ScMoNi6 intermetallic in Pmm2 by r2SCAN meta-GGA → density 8.56 g/cm^3, E_hull (compound itself excluded from the hull) 24 meV per atom, E_coh 4.90 eV/atom, electronic density of states at the Fermi level N(EF) 0.73 per eV per atom
cesium lanthanum hafnium sulfide (CsLaHf2S6) in P-31m by r2SCAN meta-GGA → bulk modulus B 23 GPa